DFT results

Crystal & Space group & System & Theory & Result & experiment \\
\hline
TlNi2S2 & I4/mmm & - & r2SCAN & ΔE_f -0.4 eV per atom & - \\
BeRa2F6 & Fm-3m & - & r2SCAN & mass per unit volume 7.15 g cm⁻³; decomposition energy (negative if stable) 128 meV per atom; E_coh 5.17 eV per atom & - \\
AgCsBrCl & P4/nmm & - & the Bethe-Salpeter equation (on r2SCAN's bands) & total oscillator strength of the lowest bright exciton 0.37 per nm³; exciton singlet–triplet splitting 228.3 meV; oscillator strength of the first bright exciton along its strongest polarization direction 1.1 per nm³; lowest singlet exciton binding energy from the Bethe–Salpeter equation 0.493 eV; E(first bright exciton) − E(S_1) 4 meV; energy difference ΔE between the first non-dark singlet state and the lowest singlet state 4 meV & - \\
K2MoO3Se & C2/m & - & r2SCAN+rVV10 & mass per unit volume 3.44 g cm⁻³; decomposition energy (negative if stable) 6 meV per atom; E_coh 4.69 eV per atom & - \\
InCs2F5 & P4/mmm & - & r2SCAN, of the electrons alone, at long wavelengths & real part of the refractive index 1.427; birefringence Δn 0.030 & - \\
Zn4AgTe4Br & R3m & - & HSE06 & computed band-gap energy 1.9 eV & - \\
bismuth tantalate & C222_1 & - & r2SCAN & total magnetic moment per atom 0.0 Bohr magnetons per atom & - \\
LiOH & P4/nmm & - & HSE06 & ΔE_f -1.6 eV per atom & formation enthalpy = -1.683 eV/atom (tetragonal, 298 K) \\
PbNaAs & P6_3mc & - & r2SCAN & ΔE_f -0.4 eV per atom & - \\
ψ-In2Au3 & - & - & r2SCAN+rVV10 & volume per atom 21 Å3/atom & - \\
LaNaSe2 & I4_1/amd & temperature: 300 & Boltzmann equation in PET-MAD, on a structure that the potential relaxed and DFT didn't & MLIP-BTE ⟨κ_lat⟩ at 300 K 3.07 W/(m·K); highest principal lattice thermal conductivity at 300 K from the Peierls–Boltzmann equation with a machine-learned force field 3.57 W/(m·K); min. principal κ_L (300 K, BTE, MLIP) 2.05 W/(m·K); lattice thermal conductivity anisotropy ratio κ_max/κ_min at 300 K (BTE, machine-learned potential) 1.74; directionally averaged lattice thermal conductivity κ_L of the isotopically pure crystal at 300 K from the phonon BTE with an ML potential 3.09 W/(m·K); mean relative phonon linewidth at 300 K (BTE, machine-learning potential) 3.3 % & - \\
olivine-type lithium magnesium phosphate & - & - & r2SCAN & computed direct band gap 6.48 eV & - \\
W4Li2O13 & C2 & - & r2SCAN & mass per unit volume 6.52 g cm⁻³; decomposition energy (negative if stable) 10 meV per atom; E_coh 6.13 eV per atom & - \\
CsSrAs & Pnma & - & HSE06+D3 & computed direct band gap 2.26 eV; mass per unit volume 4.65 g cm⁻³; decomposition energy (negative if stable) -48 meV per atom & - \\
Zn4TaHf & P-6m2 & - & r2SCAN & ΔE_f -0.2 eV per atom & - \\
AlCaCsTe3 & Cmcm & - & r2SCAN & r2SCAN electronic dielectric constant 4.93 & - \\